Simulation summary

We ran DFT (r2SCAN) on Cs5AmO6 (C2/m) and found that its magnetisation is 0.083 T.